DFT results

| crystal | space group | theory | remark | result |
|---|---|---|---|---|
| Ag3PdF8 | R-3m | r2SCAN | - | Vzz at the Ag nucleus 2.59 ×10²¹ V/m²; quadrupole asymmetry parameter for silver 0.55 |
| AlTe | C2/m | r2SCAN+rVV10 | - | Vzz at the Al nucleus -3.45 ×10²¹ V/m²; quadrupole asymmetry parameter for aluminum 0.03; magnitude of CQ(Al) 12.2 MHz; highest nuclear quadrupole resonance frequency of aluminum 3.66 MHz; Vzz at the Te nucleus 6.24 ×10²¹ V/m²; quadrupole asymmetry parameter for tellurium 0.99 |
| ZrNi2Ir | P4/mmm | r2SCAN | - | mean interband ε″ (800–2500 nm) 26 |
| SrIBr | C2/m | r2SCAN+rVV10 | - | hole density-of-states effective mass 1.6 m_e; NV (300 K) 5e+19 cm^-3; energy spacing of the two uppermost valence bands 0.18 eV |
| stannite CuZn2InSe4 | - | r2SCAN | - | hole effective mass mh* in the (001) plane 0.78 m_e; hole effective mass along the c axis 0.95 m_e |
| CaPd2F8 | C2/m | r2SCAN | - | effective mass of electrons 3.10 m_e |
| SrCuScTeSe2 | Cmcm | r2SCAN+rVV10 | elastically unstable | D_calc 5.41 g/cc |
| TiFe6Si6 | P6/mmm | r2SCAN | - | E_form -0.35 eV/atom |
| Rb2AgEuF6 | P-1 | r2SCAN | - | Vzz at the Rb nucleus -3.04 ×10²¹ V/m²; quadrupole asymmetry parameter for rubidium 0.50; magnitude of CQ(Rb) 9.81 MHz; highest nuclear quadrupole resonance frequency of rubidium 5.11 MHz; Vzz at the Ag nucleus 1.03 ×10²¹ V/m²; quadrupole asymmetry parameter for silver 0.59 |
| BaMg3Si2 | C2/m | r2SCAN | - | Ba 5d partial density of states at the Fermi level per eV per Ba atom 0.32; Si 3p partial density of states at the Fermi level per eV per Si atom 0.65 |
| Mg4CdIn3 | P4/mmm | r2SCAN | - | imaginary part of the interband dielectric function at 0.5 eV 41; imaginary part of the interband dielectric function at 0.75 eV 12; imaginary part of the interband dielectric function at 1 eV 17; imaginary part of the interband dielectric function at 1.25 eV 37; imaginary part of the interband dielectric function at 1.5 eV 21; imaginary part of the interband dielectric function at 2 eV 24 |
| Hf4SnAsN2 | P-6m2 | r2SCAN | - | density of states at the Fermi energy 0.27 per eV per atom |
| ScTa4S8 | P63/mmc | HSE06 | - | calculated band gap with SOC 0.00 eV |
| MgMn2AlGe2 | P4mm | r2SCAN | - | average QTAIM charge of Mg 1.59 e; average QTAIM charge of Mn 0.25 e; average QTAIM charge of Al 1.17 e; average QTAIM charge of Ge -1.62 e |
| TiVMn2As4 | P2/m | r2SCAN | - | stiffness coefficient c11 139 GPa; stiffness coefficient c12 61.5 GPa; stiffness coefficient c13 53.8 GPa; stiffness coefficient c22 154 GPa; stiffness coefficient c23 60.4 GPa; stiffness coefficient c33 134 GPa |
| ScInO3 | Pnma | r2SCAN | - | Vzz at the Sc nucleus -6.11 ×10²¹ V/m²; quadrupole asymmetry parameter for scandium 0.59; magnitude of CQ(Sc) 32.5 MHz; highest nuclear quadrupole resonance frequency of scandium 6.70 MHz; Vzz at the In nucleus 12.8 ×10²¹ V/m²; quadrupole asymmetry parameter for indium 0.36 |